Calculations on the reaction Co(Me-amd)2* → Co(Me-amd)* + Me-amd* on Si-terminated CoSi2(111) (Me-amd: N,N'-dimethylacetamidinate) with harmonic transition-state theory on optB88-vdW//rev-vdW-DF2 (remark: the same calculation in rev-vdW-DF2 missed its lab check on barriers; no saddle, as the path falls straight to the products) yield a log10 of the forward rate constant in s⁻¹ (200 °C) of 10.8, a log10 of the forward rate constant in s⁻¹ (300 °C) of 11.0, a log10 of the forward rate constant in s⁻¹ (400 °C) of 11.1, a log10 of the backward rate constant in s⁻¹ (300 °C, per site at unit coverages) of 2.1 and a log10 of the reaction probability per collision from the gas (300 °C) of 0.0.